Computed values

Within HSE06-D3(BJ) on r2SCAN+rVV10 geometries, the midpoint geometry between the AbA-BcB and AbA-CaC stacking orders of R-type bilayer WS$_2$ (biaxially strained by +2%, stacking written from the bottom layer up, anion sites capitalized) (remark: not checked against measurements; sensitive to the layer spacing, which this method didn't relax) is found to have a ΔE$_{tot}$ w.r.t. AbA BcB stacking of 26.62 meV per unit cell.

Within HSE06 (partly with r2SCAN force constants) + T-matrix and Boltzmann transport, Zn substituting for Ga in monoclinic gallium oxide (tetrahedrally coordinated Ga site, charge state -1, free-carrier scattering neglected, defect concentration 1 × 10²⁰ cm⁻³) (remark: the same calculation in r2SCAN missed its lab check on dopants that give free carriers; the defect's scattering is probably a little low) is found to have an avg. phonon-defect scattering rate (ΔIFC only, f = 1.5 THz) of 0.39 ns⁻¹, an avg. phonon-defect scattering rate (ΔIFC only, f = 2 THz) of 1.8 ns⁻¹, an avg. phonon-defect scattering rate (ΔIFC only, f = 3 THz) of 11 ns⁻¹, an avg. phonon-defect scattering rate (ΔIFC only, f = 4 THz) of 31 ns⁻¹ and an avg. phonon-defect scattering rate (ΔIFC only, f = 6 THz) of 47 ns⁻¹.

Within ωB97M-V//ωB97X-D3(BJ), gaseous GaH2Cl (name: chlorodihydridogallium) (remark: not checked against measurements) is found to have an adiabatic ionization potential of 10.68 eV, a vertical first electron affinity of 0.14 eV, an EA_ad of 0.70 eV and a first VDE of the corresponding monoanion of 1.67 eV.

Within rev-vdW-DF2, the surface dissociation step CH$_3$NH* + * → CH$_2$NH* + H* on Si/Ti-terminated Ti$_5$Si$_3$(0001) (remark: this method missed its lab check; the program warned about an electronic state) is found to have an intrinsic activation energy of the surface step, from the adsorbed reactant of 0.80 eV.

Within LAK ΔSCF on r2SCAN geometries, a Ga atom (with a share of the trapped electrons; neighbours O at 1.86, 1.89 and 1.97 Å; nearest metal In at 2.77 Å; 1.41 Å from the defect) at an O vacancy holding one H (charge -1; as H on metal; the missing O was bonded to 1 In and 2 Ga; nearest metals Ga at 1.4 Å, In at 1.9 Å, Ga at 2.1 Å, In at 3.4 Å and Ga at 3.5 Å) in amorphous oxide with a metal composition of In:Ga:Zn = 1:4:1 (remark: not checked against measurements; a learned potential made the glass; metals trap two of the electrons, and in HSE06 such forms are almost never as stable as charge +1; without the cell's charged background, about 0.2 eV higher per unit of positive charge) is found to have a Ga 2p chemical shift in binding energy, referenced to the average of all Ga sites in the defect-free film of -0.86 eV.

Within r2SCAN ΔSCF, a Ti atom (bonded to 5 O at 1.77 to 2.49 Å and 1 N at 2.23 Å; bonded to the added O; 2.0 Å into the amorphous HfO2 from the electrode's outer plane) at interstitial O (1.5 Å into the amorphous HfO2 from the electrode's outer plane) in a stack of TiN(001)–amorphous HfO$_2$–TiN(001) junction with O added at an areal density of 5.2 nm⁻² (remark: atoms' shifts narrowly missed their lab check; one small model of the interface; the stack has a lower, rebuilt form; includes a wider rearrangement of the stack; atoms move off their sites; a final state screened by an electron from the metal, up to 1 eV under the poorly screened one) is found to have a XPS binding-energy shift of Ti 2p from the same atom's defect-free value of 0.77 eV.

Within r2SCAN+rVV10, one H2 molecule in organosilicate glass (SiCOH) with CH2 as a quarter of its bridges (modelled as Si32C16O48H32) (at one cell's bottleneck, centred 1.87 Å from the nearest atom of the undisturbed glass, closest contact H to H 1.93 Å) (remark: not checked against measurements; the glass is a bond-switching model) is found to have a gas permeation barrier, taken as the maximum insertion energy along the easiest path through the glass with respect to the free gas of 0.08 eV, a diffusion barrier (highest point on the lowest-barrier path through the glass, relative to the lowest-energy site) of 0.18 eV and a zero-point vibrational energy correction to the permeation barrier height of 0.07 eV.

Within rev-vdW-DF2//r2SCAN+rVV10, the reaction GeCl2(g) → GeCl2* (addition to dangling bonds; the Ge atom bridges the two sites) at two neighbouring rebonded atoms at a step's foot (bare Si and bare Si) on stepped Si(001)-(2×1) with rebonded SB steps, H-terminated except at the reaction site (4.73 nm² surface cell) (remark: not checked against measurements; one of the step's bonds has already formed) is found to have an E$_{ads}$ before reaction (negative = bound) of -2.53 eV.

Within ωB97X-D3(BJ), the reactant complex of the gas-phase ligand exchange CuCl + SiH3N(CH3)2 → Cu(N(CH3)2) + SiH3Cl (singlet spin state) is found to have a relative entropy at 298 K and 1 bar (vs. separated reactants) of -159.9 J/(mol K) and a Hirshfeld charge of the first reactant fragment of -0.20 e.

a (001)-oriented ferroelectric PbTiO$_3$ film (P4mm) sandwiched between short-circuited cobalt-terminated CoAl(001) electrodes (monodomain ferroelectric of 17 cation planes with TiO$_2$ terminations, CsCl-type CoAl epitaxially strained to it, atomically sharp interfaces) was studied in LDA on r2SCAN+rVV10 geometries (remark: not checked against measurements; carriers spilled into the film in r2SCAN+rVV10, so barriers and fields reflect a pinned band edge, not the interface), where its internal electric field along the film normal (positive along the polarization) equals -2.9 MV/cm.

Within r2SCAN-D4/SMD//B3LYP-D4 with no outer waters and a literature proton hydration energy, the aqueous [MnF$_2$(H$_2$O)$_4$]⁺/[MnF$_2$(H$_2$O)$_4$] redox couple (remark: the same calculation in ωB97M-V/SMD missed its lab check; the method's mean absolute error on like measurements is 0.26 V) is found to have an E° vs SHE of 0.13 V.

Within rev-vdW-DF2, Al(CH$_3$CH(CH$_2$)CH$_3$)2I(ads) on Al$_3$Ti(110) (Al termination) (remark: some starts fell apart, so it may be short-lived) is found to have an Al–I bond length in the adsorbate of 3.00 Å.

the reaction AlCl* + H* → Al* + HCl* on Cu(111) was studied in harmonic transition-state theory on optB88-vdW//rev-vdW-DF2 (remark: the same calculation in rev-vdW-DF2 missed its lab check on barriers; only an estimate, as no saddle converged), where its log₁₀(k$_1$/s⁻¹), forward step, per site with θ = 1 for each adsorbed reactant, T = 200 °C equals -6.3, its log₁₀(k$_1$/s⁻¹), forward step, per site with θ = 1 for each adsorbed reactant, T = 300 °C equals -2.5 and its log₁₀(k$_1$/s⁻¹), forward step, per site with θ = 1 for each adsorbed reactant, T = 400 °C equals 0.2.

electron-impact ion-pair formation from gas-phase GeH(GeH$_3$) yielding GeH⁺ and GeH$_3$⁻ was studied in B2GP-PLYP-D3(BJ)//ωB97X-D3(BJ) (remark: not checked against measurements), where its 0 K thermochemical limit for the reaction equals 8.58 eV.

Tricarbonyl(trimethylenemethane)ruthenium adsorbed on a full inhibitor layer of bis(dimethylamino)dimethylsilane (bound by SiMe2(NMe2)2 → SiC6H17N2* + ½ H2; 1.9 per nm²) on bare (0001) face of ruthenium (1.57 nm² supercell) was studied in r2SCAN+rVV10, where its nearest-neighbor distance from the molecule's O to inhibitor H equals 2.48 Å, its z-position of the precursor Ru relative to the top heavy atom of the undisturbed layer equals 1.5 Å and its net Bader charge of the adsorbed molecule equals -0.04 e.

Within r2SCAN-D4//ωB97X-D3(BJ), the gas-phase dissociative ionization e⁻ + ScCl3(PH3) → ScCl3 + PH3⁺ + 2 e⁻ (remark: not checked against measurements) is found to have a 0 K thermochemical limit for the reaction of 10.58 eV.

Within HSE06 on r2SCAN geometries, an O atom (bonded to 4 In and 1 Zn; 3.00 Å from the defect) at an O vacancy (charge 0; the missing O was bonded to 2 In and 2 Zn; nearest metals In at 1.7 Å, Zn at 2.1 Å, In at 2.2 Å, Zn at 2.6 Å and Ga at 3.2 Å) in amorphous oxide with a metal composition of In:Ga:Zn = 3:1:1 (remark: such values missed their lab check; a learned potential made the glass; the sign means little, as η is near 1) is found to have a ¹⁷O quadrupole coupling constant (C_Q) of 2.13 MHz.

Within r2SCAN-D4//ωB97X-D3(BJ), the gas-phase dissociative electron attachment e⁻ + CaF → Ca + F⁻ (remark: not checked against measurements) is found to have a 0 K thermochemical limit for the reaction of 2.61 eV.

Within a collision-limit estimate on CCSD(T)//PBE0-D3(BJ), the gas-phase reaction GeH3(OtBu) → GeH2(OtBu) + H (remark: not checked against measurements) is found to have an upper-bound log10 k(p→∞) at 200 °C, with k in s⁻¹ of -21.8, an upper-bound log10 k(p→∞) at 300 °C, with k in s⁻¹ of -15.0 and an upper-bound log10 k(p→∞) at 400 °C, with k in s⁻¹ of -10.3.

An O atom (bonded to 1 Ga and 3 Zn; 3.28 Å from the defect) at an O vacancy (charge 0; the missing O was bonded to 4 Zn; nearest metals Zn at 1.4 Å, Zn at 1.9 Å, Zn at 1.9 Å, Ga at 3.3 Å and Zn at 3.5 Å) in amorphous Ga-Zn oxide (Ga:Zn = 1:5) was studied in HSE06 on r2SCAN geometries (remark: such values missed their lab check; a learned potential made the glass), where its ¹⁷O quadrupole coupling constant (C_Q) equals 2.47 MHz.

the reaction Mo((CH3)3CN)2Cl* → Mo((CH3)3CN)2* + Cl* on Mo(110) was studied in harmonic transition-state theory on RPBE//rev-vdW-DF2 (remark: the barrier may be too low, as DFT didn't follow the whole path), where its log10 of the forward rate constant in s⁻¹ at 200 °C equals 6.2, its log10 of the forward rate constant in s⁻¹ at 300 °C equals 7.3 and its log10 of the forward rate constant in s⁻¹ at 400 °C equals 8.0.

Within r2SCAN+rVV10, orthorhombic antipolar Hf$_{0.5}$Zr$_{0.5}$O$_2$ (space group No. 61, Pbca) containing gadolinium on 6.25% of its cation sites and charge-balancing oxygen vacancies on 1.56% of its O sites (-1% biaxial strain relative to the polar phase's (001) plane, lowest-energy orientation for this phase, one Hf$_{15}$Zr$_{15}$Gd$_2$O$_{63}$ SQS cell) (remark: not checked against measurements) is found to have a ΔE vs. polar Pca21 film of -17.4 meV per formula unit.

La-doped layered hexagonal AlN (16.7% of cation sites, layers held flat) (stress-free, Al$_{40}$La$_8$N$_{48}$ SQS supercell, one configuration) was studied in HSE06 on r2SCAN+rVV10 geometries (remark: not checked against measurements), where its energy above the wurtzite phase equals 324.2 meV per formula unit.

the gas-phase dissociative electron attachment e⁻ + Ga(MeCp)Me2 → GaMe2 + MeCp⁻ was studied in B2GP-PLYP-D3(BJ)//ωB97X-D3(BJ) (remark: not checked against measurements), where its 0 K thermochemical limit for the reaction equals 1.35 eV.

Within r2SCAN, an O atom (bonded to 1 In, 1 Ga and 2 Zn; 2.83 Å from the defect) at interstitial H (charge +1; as a hydroxyl; nearest metals Zn at 2.5 Å, Zn at 2.5 Å, In at 2.6 Å, Zn at 2.7 Å and In at 2.7 Å) in amorphous oxide with a metal composition of In:Ga:Zn = 1:1:4 (remark: such values missed their lab check; a learned potential made the glass; includes a lasting rearrangement of the glass) is found to have a ¹⁷O quadrupole coupling constant (C_Q) of 2.69 MHz and an asymmetry parameter η of the electric field gradient tensor of 0.28.

Within r2SCAN + Boltzmann transport with a constant relaxation time, Mg$_3$Pd [No. 194] (cell and coordinates from the r²SCAN meta-GGA) (remark: this method missed its lab check on Hall coefficients for a constant mean free path; a component's sign depends on the scattering that is assumed) is found to have an ordinary Hall coefficient R$_0$ at 295 K in a weak field parallel to a (negative for electron-like carriers) of 0.183 ×10⁻¹⁰ m³/C, an ordinary Hall resistivity per unit field ρ$_H$/B at 295 K for weak B along c (negative for electron-like conduction) of 1.17 ×10⁻¹⁰ m³/C and a directionally averaged low-field Hall coefficient R$_0$ at T = 295 K of 0.512 ×10⁻¹⁰ m³/C.

CH$_2$NH* → CH$_2$N* + H* on the Al-terminated θ-CuAl$_2$(001) surface was studied in r2SCAN+rVV10//rev-vdW-DF2 (remark: not checked against measurements), where its energy of reaction with all species adsorbed separately equals 0.73 eV.

gaseous ReO2F (name: fluorodioxorhenium) was studied in ωB97M-V without VV10//ωB97X-D3(BJ), where its electric dipole moment equals 1.30 D.

Within rev-vdW-DF2, an ordered monolayer of the silanetriol C6H8O3Si (O-H* + R-Si(OH)3 → O-Si(OH)2R* + H2O, R = phenyl) on hydroxylated α-Al2O3(0001), with 15.3 bridging OH per nm² (3.41 molecules per nm², 2 per cell) (remark: this kind of calculation missed its lab check; such tilts were far too large; the silanes aren't cross-linked) is found to have an average inclination of the tails to the substrate normal of 39 degrees.

Within DLPNO-CCSD(T)/CBS//B3LYP-D4 plus ωB97M-V/SMD solvation with no outer waters and a literature proton hydration energy, the ionization of [Si(H$_3$SiO$_4$)(OH)$_3$] in water to its conjugate base [Si(H$_2$SiO$_4$)(OH)$_3$]⁻ and H⁺ (ligand, in any protonation state: silicate) (remark: the same calculation in ωB97M-V/SMD missed its lab check; the method's mean absolute error on like measurements is 4.4 log units) is found to have a dissociation constant (pKa, 25 °C) of 12.1.

Within rev-vdW-DF2, bulk solid Rh$_4$F$_{20}$ (molecular crystal, sp. gr. P21/c, Z(primitive) = 2) is found to have an average rhodium–fluorine bond length of 1.903 Å, a shortest intermolecular fluorine–fluorine contact distance of 2.83 Å and an intermolecular d$_{min}$(Rh···F) of 3.52 Å.

Within PBEsol, Pca2₁ ZrO$_2$ with 6.25% Y on cation sites, compensated by vacancies on 1.56% of O sites (ε = -2% (biaxial), (111) film, Zr$_{30}$Y$_2$O$_{63}$ SQS supercell, uniform P reversal along the tetragonal-mediated path) (remark: not checked against measurements) is found to have a ferroelectric switching energy barrier of 26.5 meV per formula unit, an energy difference between the reversed and initial states at fixed dopant positions of 14.4 meV per formula unit and a P$_s$ along c (ΔP/2) of 50.9 μC cm⁻².